* CrAlF6 (P-31c), neutral F vacancy, 48-atom cell: optB88-vdW net magnetic moment of the simulation cell (spin only) 19 Bohr magnetons, highest spin moment of any atom 3.595 Bohr magnetons
* Zr2Pd2Ag2InAl (P-4m2), neutral point defect In_Pd, 32-atom cell: PBEsol D(E) averaged from about 0.4 eV below to about 0.4 eV above EF 0.347 states/eV per atom
* SrAu2Al2 (P4/nmm), (100)-oriented surface, 6.7 Å film: N12 (remark: doubtful: it includes the strain energy of another functional's geometry) surface formation energy 0.99 J m-2
* Hf2WTiO8 (Pm): N12 D(E) averaged from about 0.4 eV below to about 0.4 eV above EF 0.445 states/eV per atom, highest spin moment of any atom 0.005 Bohr magnetons